Simulation summary

Formula & Case & Theory & Remark & Isotropic P$\bar{3}$1 hyperfine coupling of the atom with the most spin at charge state +1 [MHz] \\
\hline
substitutional P on the Si site with added H near the HfO$_{2}$/Si(001) interface & 8.5 Å inside the Si from interface 1, where its top (001) surface meets HfO$_{2}$ & HSE & one site in one model; this method missed its lab check & 423.4 \\